DFT results

| compound | symmetry | system | measured | functional | remark | electron effective mass m* [m_0] |
|---|---|---|---|---|---|---|
| Ga5P3As2 | R3m | +2.4% biaxial strain in the (0001) plane, other dimensions held | - | PBE | - | 0.04 |
| LiFeBiNbO6 | #6 | - | - | PBEsol | doubtful | 1.40 |
| sodium manganese dioxide | #2 | - | - | r2SCAN | - | 1.73 |
| Ga2AlAs3 | #21 | - | - | PBE | - | 0.04 |
| Pb7S4Se3 | #160 | - | - | r2SCAN | doubtful | 0.17 |
| 24R-ZnS | R3m | - | ZnS (phase not stated): electron mass 0.28 m_e (300 K) | PBE | - | 0.17 |
| GeBi2Sb2Te7 | #164 | - | - | rev-vdW-DF2 | doubtful: the gap is so narrow that the bands may be inverted | 0.10 |
| SiGe | C2/c | at 2 GPa | - | PBE | doubtful | 0.27 |
| CsCl-type cesium auride | - | at 1 GPa | - | PBE | - | 0.25 |
| Sn2CSiO8 | #5 | +3% biaxial strain in the (100) plane | - | PBEsol+D3(BJ) | - | 0.70 |
| LuScAl2O6 | #155 | - | - | PBE | - | 1.82 |
| MgCd3S2Se2 | Amm2 | -1.2% biaxial strain in the (010) plane | - | PBEsol | - | 0.12 |